Computed values

1. α-cristobalite SiO2(101) surface with 4.9 single silanol groups per nm², Cl atom (in Cl3MoO; bonded to Mo; one of 3 alike) of the adsorbed product of the step O-H* + MoOCl4 → O-MoOCl3* + HCl, surface coverage 0.61 nm⁻²: r2SCAN+rVV10 (remark: the product may have lower forms) bond length Cl-Mo 2.32 Å, height above the adsorbate-free surface's top heavy atom 2.7 Å
2. bare (001) surface of C54-TiSi2, Cl atom (in ClMoO2; bonded to Mo, and to Ti of the surface) of reacted MoO2Cl2 (split into ClMoO2 (on Si and Ti) and Cl (on Ti)), surface coverage 0.64 nm⁻²: r2SCAN+rVV10 (remark: the thin slab distorts; the surface is metastable, as it has a lower form; other products may be lower) bond length Cl-Mo 2.42 Å, bond length Cl-Ti (to the surface) 2.48 Å, height above the adsorbate-free surface's top heavy atom 2.5 Å
3. gaseous dichlorodioxomolybdenum (MoO2Cl2), Cl atom (bonded to Mo; one of 2 alike), isolated molecule: r2SCAN+rVV10 bond length Cl-Mo 2.25 Å
4. a-Al2O3 (7.2 OH/nm²), Cl atom (bonded to Mo; accepting 2 H bonds from O; one of 4 alike) of intact adsorbed MoOCl4, surface coverage 0.90 nm⁻²: r2SCAN+rVV10 (remark: one small patch, and a learned potential made the glass; the surface is metastable, as it has a lower form) bond length Cl-Mo 2.35 Å, shortest hydrogen-bond length from H to its acceptor (accepted from O) 2.50 Å, height above the adsorbate-free surface's top heavy atom 1.4 Å
5. bare W(110), Cl atom (in Cl2Mo; bonded to Mo, and to W of the surface; one of 2 alike) of reacted MoCl5 (split into Cl2Mo (on W) and 3 × Cl (on W)), coverage 0.88 per nm²: r2SCAN+rVV10 (remark: other products may be lower) bond length Cl-Mo 2.37 Å, bond length Cl-W (to the surface) 2.55 Å, height above the adsorbate-free surface's top heavy atom 2.6 Å
6. a-InGaZnO4 (6.9 OH/nm²), Cl atom (bonded to Mo, and to Ga of the surface; accepting an H bond from O) of intact adsorbed MoO2Cl2, surface coverage 0.86 nm⁻²: r2SCAN+rVV10 (remark: one small patch, and a learned potential made the glass; the surface is metastable, as it has a lower form; partly dissociated, with a bond stretched by over 18%; at best metastable, as a reacted form is lower; a bond of the surface opens) bond length Cl-Mo 2.81 Å, bond length Cl-Ga (to the surface) 2.34 Å, hydrogen-bond length from H to its acceptor (accepted from O) 2.28 Å, height above the adsorbate-free surface's top heavy atom -0.2 Å
7. hydroxylated monoclinic HfO2(001) surface (7.6 bridging OH/nm²), Cl atom (in ClMoO2; bonded to Mo; accepting an H bond from O) of the adsorbed product of the step O-H* + MoO2Cl2 → O-MoO2Cl* + HCl, surface coverage 0.95 nm⁻²: r2SCAN+rVV10 (remark: the product may have lower forms) bond length Cl-Mo 2.37 Å, hydrogen-bond length from H to its acceptor (accepted from O) 2.48 Å, height above the adsorbate-free surface's top heavy atom 1.8 Å
8. clean (0001) surface of cobalt, Cl atom (in Cl2MoO; bonded to Mo, and to Co of the surface) of the adsorbed product of the step MoO2Cl2 → MoOCl2* + O*, surface coverage 1.19 nm⁻²: r2SCAN+rVV10 (remark: the product may have lower forms) bond length Cl-Mo 2.35 Å, bond length Cl-Co (to the surface) 2.37 Å, height above the adsorbate-free surface's top heavy atom 2.6 Å